PBEsol ΔSCF on r²SCAN+rVV10 geometries run on clean (100) surface of silicon with p(2×2) ordering of buckled dimers, Cl atom (bonded to Si of the surface; one of 2 alike) of reacted SnCl4 (split into Cl2Sn (on Si) and 2 × Cl (on Si)), coverage 0.85 per nm² (remark: its lab check passed, but had no case like this; other products may be lower) finished: Cl 2p3/2 core ionization energy (relative to the vacuum level of the surface with no adsorbate, calibrated using one experimental peak) = 204.06 eV
PBEsol ΔSCF on r²SCAN+rVV10 geometries run on monoclinic ZrO2(-111) hydroxylated to 4.5 bridged OH groups/nm², Cl atom (bonded to Si, and to Zr of the surface) of intact adsorbed SiMe3Cl, coverage 0.75 per nm² (remark: its lab check passed, but had no case like this; at best metastable, as a reacted form is lower) finished: Cl 2p3/2 core ionization energy (relative to the vacuum level of the surface with no adsorbate, calibrated using one experimental peak) = 204.73 eV